DFT (r2SCAN) predicts that the (100) face of LaNi₂P₂ (I4/mmm) (6.0 Å thick film) (remark: doubtful: it includes the strain energy of another functional's geometry) has a specific surface energy of 1.41 J m⁻².